Simulation summary

When a surface F atom (bonded to Si; 0.9 Å below the surface's top heavy atom; one of 7 alike) of α-quartz SiO2(0001) with 9.7 F per nm² is calculated with r²SCAN ΔSCF on r²SCAN+rVV10 geometries (remark: its lab check passed, but had no case like this), the F 1s XPS binding energy on the vacuum scale with single-line experimental calibration is 693.49 eV.

When an F atom (bonded to Si; one of 2 alike) of intact adsorbed SiF2 on adsorbate-free Ir(111) (adsorption density 0.98 nm⁻²) is calculated with r²SCAN ΔSCF on r²SCAN+rVV10 geometries (remark: its lab check passed, but had no case like this), the F 1s core-level binding energy relative to E_F (calibrated against one experimental peak) is 685.00 eV.

When an F atom (bonded to Ta; one of 3 alike) of intact adsorbed TaF5 on bare NiAl(110) (coverage 1.08 per nm²) is calculated with RPBE ΔSCF on r²SCAN+rVV10 geometries (remark: its lab check passed, but had no case like this), the F 1s core-level binding energy relative to E_F (calibrated against one experimental peak) is 684.87 eV.

When an F atom (in F5W; bonded to W, and to Hf of the surface; F-W 1.93 Å, F-surface Hf 2.39 Å) of reacted WF6 (split into F5OW (with O from the slab, on Hf) and F (on Hf)) on HfO2(001) (monoclinic, clean surface) (adsorption density 0.95 nm⁻²) is calculated with PBEsol ΔSCF on r²SCAN+rVV10 geometries (remark: its lab check passed, but had no case like this; the surface is metastable, as it has a lower form; other products may be lower), the F 1s binding energy (referenced to the vacuum level of the adsorbate-free surface, calibrated to one measured line) is 692.31 eV.

We ran HSE06 ΔSCF on an added F atom (bonded to 1 Si at 1.57 Å; 3.9 Å into the amorphous SiO2 from the interface) at an O dangling bond (backed by one Si) with F in place of the O (charge 0; 3.9 Å into the amorphous SiO2 from the interface) in a stack of Si(001) with an overlayer of SiO2 (remark: atoms' shifts narrowly missed their lab check; one small model of the interface) and found that its depth of the F 1s core level below the Si valence band maximum, calibrated using one measured XPS peak is 686.48 eV.

When a surface F atom (bonded to 2 Zn, and to Mo of the adsorbate; 0.1 Å below the adsorbate-free surface's top heavy atom) beside reacted MoO2Cl2 (split into ClMoO2 (on F, O and Zn) and Cl (on Zn)) on fluorinated wurtzite ZnO(10-10), with 11.9 F per nm² (coverage 0.75 per nm²) is calculated with HSE06 ΔSCF on r²SCAN+rVV10 geometries (remark: its lab check passed, but had no case like this; the surface is metastable, as it has a lower form; other products may be lower), the F 1s binding energy (referenced to the vacuum level of the adsorbate-free surface, calibrated to one measured line) is 691.63 eV.

We ran r²SCAN ΔSCF on r²SCAN+rVV10 geometries on an F atom (bonded to Hf, and to Mo of the surface; one of 3 alike) of intact adsorbed HfF4 on adsorbate-free Mo(110) (adsorption density 0.89 nm⁻²) (remark: its lab check passed, but had no case like this) and found that its F 1s core-level binding energy relative to E_F (calibrated against one experimental peak) is 684.77 eV.

We ran RPBE ΔSCF on r²SCAN+rVV10 geometries on an F atom (bonded to C; F-C 1.35 Å; one of 2 alike) of gaseous hexafluorobutadiene (C4F6) (in the isolated-molecule limit) and found that its F 1s XPS binding energy on the vacuum scale with single-line experimental calibration is 693.52 eV and its E_B(F 1s) − E_B(F 1s, F bonded to H in HF gas) is -0.79 eV.

When an F atom (bonded to B) of intact adsorbed BF3 on 4H-SiC(0001), with one OH on each top Si atom (coverage 1.02 per nm²) is calculated with PBEsol ΔSCF on r²SCAN+rVV10 geometries (remark: its lab check passed, but had no case like this; an idealized termination), the F 1s binding energy (referenced to the vacuum level of the adsorbate-free surface, calibrated to one measured line) is 690.97 eV.

When an added F atom (bonded to 1 Si at 1.58 Å; 2.1 Å into the amorphous SiO2 from the interface) at an O vacancy with added F (charge +1; 2.1 Å into the amorphous SiO2 from the interface) in a stack of a-SiO2/a-InGaZnO4 stack is calculated with r²SCAN ΔSCF on HSE06 geometries (remark: atoms' shifts narrowly missed their lab check; one small model of the interface; includes a wider rearrangement of the stack; atoms move off their sites), the F 1s binding energy relative to the valence band maximum of amorphous InGaZnO4, calibrated to one measured peak is 684.98 eV.

We ran RPBE ΔSCF on r²SCAN+rVV10 geometries on an F atom (bonded to Si of the surface) of reacted HF (split into F (on Si) and H (on Si)) on bare NiSi(010), in the setting Pnma, whose b is the shortest axis (coverage 0.89 per nm²) (remark: its lab check passed, but had no case like this; the thin slab distorts; the surface is metastable, as it has a lower form; other products may be lower) and found that its F 1s core-level binding energy relative to E_F (calibrated against one experimental peak) is 685.00 eV.

When a surface F atom (bonded to Al; level with the surface's top heavy atom; one of 6 alike) of AlN(10-10), with one F on each top Al and one H on each top N is calculated with PBEsol ΔSCF on r²SCAN+rVV10 geometries (remark: its lab check passed, but had no case like this), the F 1s XPS binding energy on the vacuum scale with single-line experimental calibration is 691.18 eV.

We ran PBEsol ΔSCF on r²SCAN+rVV10 geometries on an F atom (bonded to Ti of the surface) of adsorbed atomic F on TiN(111), with a full layer of O in the places of the next N, and H on one O in three (coverage 1.08 per nm²) (remark: its lab check passed, but had no case like this; an idealized termination; a bond of the surface opens; the hole is probably overscreened in this small cell) and found that its F 1s core-level binding energy relative to E_F (calibrated against one experimental peak) is 685.24 eV.

When an F atom (bonded to Si, and to In of the surface) of intact adsorbed SiF4 on amorphous InGaZnO4 with 6.9 OH per nm² (coverage 0.86 per nm²) is calculated with HSE06 ΔSCF on r²SCAN+rVV10 geometries (remark: its lab check passed, but had no case like this; one small patch, and a learned potential made the glass; the surface is metastable, as it has a lower form; a bond of the surface opens), the F 1s binding energy (referenced to the vacuum level of the adsorbate-free surface, calibrated to one measured line) is 690.35 eV.

When a surface F atom (bonded to Al; accepting an H bond from Cl; 0.4 Å above the adsorbate-free surface's top heavy atom) beside intact adsorbed HCl on Al2O3 (amorphous, 7.2 surface F per nm²) (adsorption density 0.90 nm⁻²) is calculated with HSE06 ΔSCF on r²SCAN+rVV10 geometries (remark: its lab check passed, but had no case like this; one small patch, and a learned potential made the glass; the surface is metastable, as it has a lower form; a bond of the surface opens), the F 1s binding energy (referenced to the vacuum level of the adsorbate-free surface, calibrated to one measured line) is 691.89 eV.

We ran r²SCAN ΔSCF on r²SCAN+rVV10 geometries on an F atom (bonded to C; 1.7 Å above the adsorbate-free surface's top heavy atom; one of 3 alike) of intact adsorbed hexafluoroacetylacetone (enol) on Si3N4(0001) (β phase, NH2: 6.0 nm⁻², NH: 6.0 nm⁻²) (adsorption density 0.67 nm⁻²) (remark: its lab check passed, but had no case like this; at best metastable, as a reacted form is lower) and found that its F 1s binding energy (referenced to the vacuum level of the adsorbate-free surface, calibrated to one measured line) is 691.80 eV.

We ran HSE06 ΔSCF on r²SCAN+rVV10 geometries on an F atom (bonded to Si of the surface) of reacted hexafluorobutadiene (split into C4F5 (on Si) and F (on Si)) on Si(100)-(2×1), with one H on each dimer atom (coverage 0.85 per nm²) (remark: its lab check passed, but had no case like this; other products may be lower) and found that its F 1s binding energy (referenced to the vacuum level of the adsorbate-free surface, calibrated to one measured line) is 690.39 eV.

We ran r²SCAN ΔSCF on r²SCAN+rVV10 geometries on an F atom (bonded to C; one of 2 alike) of intact adsorbed CF2 on RuAl(110) (clean surface) (adsorption density 1.00 nm⁻²) (remark: its lab check passed, but had no case like this; at best metastable, as a reacted form is lower) and found that its F 1s core-level binding energy relative to E_F (calibrated against one experimental peak) is 685.26 eV.

When an F atom (bonded to Si) of intact adsorbed SiF4 on adsorbate-free W(110) (adsorption density 0.88 nm⁻²) is calculated with r²SCAN ΔSCF on r²SCAN+rVV10 geometries (remark: its lab check passed, but had no case like this; partly dissociated, with a bond stretched by over 18%; at best metastable, as a reacted form is lower), the F 1s core-level binding energy relative to E_F (calibrated against one experimental peak) is 685.69 eV.

When an F atom (bonded to S; one of 2 alike) of intact adsorbed SF4 on adsorbate-free Rh(111) (adsorption density 1.01 nm⁻²) is calculated with RPBE ΔSCF on r²SCAN+rVV10 geometries (remark: its lab check passed, but had no case like this), the F 1s core-level binding energy relative to E_F (calibrated against one experimental peak) is 684.70 eV.

We ran r²SCAN ΔSCF on r²SCAN+rVV10 geometries on an F atom (bonded to Ru of the surface; F-surface Ru 2.01 Å) of reacted ClF3 (split into ClF2 (on Ru) and F (on Ru)) on ruthenium (0001) bearing a complete H adlayer in the fcc positions (adsorption density 0.99 nm⁻²) (remark: its lab check passed, but had no case like this; other products may be lower) and found that its F 1s core-level binding energy relative to E_F (calibrated against one experimental peak) is 681.90 eV.

We ran PBEsol ΔSCF on r²SCAN+rVV10 geometries on an F atom (bonded to C; one of 3 alike) of intact adsorbed CF3 on clean CoSi2(111) surface with Si–Co–Si trilayer termination (adsorption density 0.91 nm⁻²) (remark: its lab check passed, but had no case like this; at best metastable, as a reacted form is lower) and found that its F 1s core-level binding energy relative to E_F (calibrated against one experimental peak) is 686.36 eV.

We ran RPBE ΔSCF on r²SCAN+rVV10 geometries on an F atom (bonded to Si and Ti of the surface; one of 2 alike) of reacted octafluorocyclobutane (split into F (on Ti), C4F5 (on Ti) and 2 × F (on Si and Ti)) on TiSi2(001) (Strukturbericht C54, clean surface) (adsorption density 0.64 nm⁻²) (remark: its lab check passed, but had no case like this; the thin slab distorts; the surface is metastable, as it has a lower form; other products may be lower) and found that its F 1s core-level binding energy relative to E_F (calibrated against one experimental peak) is 685.08 eV.

When an F atom (bonded to 3 Cu of the surface) of reacted FNO (split into F (on Cu) and NO (on Cu)) on adsorbate-free Cu(111) (adsorption density 1.14 nm⁻²) is calculated with r²SCAN ΔSCF on r²SCAN+rVV10 geometries (remark: its lab check passed, but had no case like this; other products may be lower), the F 1s core-level binding energy relative to E_F (calibrated against one experimental peak) is 683.08 eV.